Computed values

defect chalcopyrite CdGa2Se4 [I-4], (102) slab, outermost layer Se, subsurface CdGa2Se3, from the bulk band edges / HSE06 hybrid DFT / electron affinity: 4.2 eV
low quartz (SiO2), interstitial copper atom adjacent to substitutional zirconium on the silicon site / HSE06 hybrid DFT (remark: the host may rearrange around Zr_Si–Cu_i(-1)) / metastable (0/-) CTL above the VBM: 5.06 eV / metastable (0/-) CTL below the CBM: 2.73 eV